Crystal, Symmetry, System, Method, Result
SrNiSi2, R3m, "neutral H interstitial, 32-atom cell", DFT (r2SCAN), largest shift of a host atom 0.190 Å
AcSbOSe2, P4/nmm, "sheet, 1 layer", SevenNet-l3i5+D3(BJ) (machine-learned potential), cleavage energy 0.75 J/m²
TaMnCoGa, "F-43m, #216", -, MACE-MPA-0 (machine-learned potential), bulk modulus 205 GPa
Mg2Sc3Ag, "P4/mmm, #123", "lithium atom occupying a silver lattice site, 25% Li doping", hybrid DFT (HSE06), density of states within about 0.4 eV of the Fermi level 0.684 states/eV per atom